Computed values

Calculations on the splitting of surface-bound MoF5 into adsorbed MoF4 and one fluorine adatom on the silicon-terminated (110) face of Mo3Si precovered with 14.8 hydrogen atoms per square nanometer (slab cell with a surface area of 1.35 nm²) with r2SCAN+rVV10//rev-vdW-DF2 (remark: the same calculation in rev-vdW-DF2 missed its lab check on clean surfaces' barriers; the layer rearranges into a higher form than its reference, and a lower one may exist; it may split as it lands; further bonds break past the saddle) yield a transition-state energy relative to the adsorbed reactant of 0.43 eV.
Calculations on the reaction BH2OC(CH3)(CHC(CH3)(O))* → acac* + BH2* on Rh(211) (acac: acetylacetonate) with rev-vdW-DF2 (remark: this method missed its lab check; a lower, chelated state may have been missed) yield a transition-state energy relative to the adsorbed reactant of 0.86 eV.